Calculated properties

- ScAgNiGa (P-6m2): revTPSS (remark: doubtful: it includes the strain energy of another functional's geometry) relative total energy (P63mc phase taken as zero) 6.58 meV per atom
- 2H-carborundum (P6_3mc), started as wurtzite: DFT (PBEsol) relative total energy (P63mc phase taken as zero) 3.15 meV per atom
- InGeP (P3m1): DFT-LDA (remark: doubtful: it includes the strain energy of another functional's geometry) relative total energy (P63mc phase taken as zero) -46.95 meV per atom